Simulation summary

Formula, Space group, Theory, Formation energy [eV per atom]
YNb₁₅B₁₆, "Cmm2, orthorhombic", DFT-r2SCAN, -0.78
LiHgI₃, "Cmc2₁, orthorhombic", HSE06+D3, -0.76